1. monoclinic HfWO₄ in Pc: SevenNet-0 (machine-learned potential) Voigt–Reuss–Hill shear modulus 40.11 GPa, Young's modulus E in the Hill approximation 110.7 GPa, frequency of the highest optical mode at Γ in the computed cell 584.6 cm-1, ν (Hill average) 0.380, longitudinal acoustic velocity (polycrystalline average) 4.542 km/s, transverse wave speed cT in a polycrystalline solid 2.001 km/s
2. Bi2Sb2S3Te2Se in Cm: PET-OMAD-S+D3(BJ) (machine-learned potential) Voigt–Reuss–Hill shear modulus 11.26 GPa, Young's modulus E in the Hill approximation 30.89 GPa, frequency of the highest optical mode at Γ in the computed cell 278.6 cm-1, mixing energy relative to Bi₂Sb₂S₃Te₃ and Bi₂Sb₂S₃Se₃ in the Cm structure -2.978 meV atom⁻¹, ν (Hill average) 0.372
3. tetragonal Pt₅Rh₃ in I4/mmm: DFT (r2SCAN) Voigt–Reuss–Hill shear modulus 96.88 GPa, Young's modulus E in the Hill approximation 260.2 GPa, ν (Hill average) 0.343, longitudinal acoustic velocity (polycrystalline average) 4.727 km/s, transverse wave speed cT in a polycrystalline solid 2.312 km/s, Debye temperature from elastic constants 315.6 K
4. monoclinic Al₇InP₂As₂Sb₄ in Cm: PET-OMat-S+D3(BJ) (machine-learned potential) Voigt–Reuss–Hill shear modulus 31.99 GPa, Young's modulus E in the Hill approximation 82.11 GPa, frequency of the highest optical mode at Γ in the computed cell 403.8 cm-1, mixing energy relative to In₄PAsSb₂ and Al₄PAsSb₂ in the Pm structure 11.32 meV atom⁻¹